Simulation summary

CaGd2InS (P4/mmm) | r2SCAN (remark: not the ground state) | heat of formation -1.01 eV atom⁻¹
LiAl<sub>2</sub>BiO<sub>6</sub> (R3, no. 146) | MACE-MPA-0+D3(BJ) (machine-learned potential) | heat of formation -2.29 eV atom⁻¹
KNa<sub>2</sub>Au<sub>3</sub>SbP (R3m, no. 160) | PBEsol | heat of formation -0.39 eV atom⁻¹
Ga<sub>2</sub>AlAsTe<sub>3</sub> (Cm, no. 8) | PET-OMAD-S (machine-learned potential) | heat of formation -0.31 eV atom⁻¹
Zr<sub>2</sub>InAl (Cmmm, no. 65) | PBEsol | heat of formation -0.40 eV atom⁻¹
Ag<sub>2</sub>ZnGeTe<sub>4</sub> (I-4, no. 82) | MS1 (remark: doubtful: it includes the strain energy of another functional's geometry) | heat of formation -0.18 eV atom⁻¹
LiNbPtZn (F-43m, no. 216) | LDA | heat of formation -0.50 eV atom⁻¹
MgPdCuGa (F-43m, no. 216) | rVV10+SOC | heat of formation -0.38 eV atom⁻¹
VCo<sub>3</sub>S<sub>4</sub> (P-43m, no. 215) | PET-OMat-S (machine-learned potential) | heat of formation -0.54 eV atom⁻¹
Cu<sub>2</sub>SiSe<sub>3</sub> (Imm2, no. 44) | optB86b-vdW | heat of formation -0.25 eV atom⁻¹
AlB<sub>4</sub>N<sub>5</sub> (Imm2, no. 44) | OFR2 | heat of formation -1.19 eV atom⁻¹
Ta<sub>2</sub>CoP (Amm2, no. 38) | vdW-DF-cx | heat of formation -0.65 eV atom⁻¹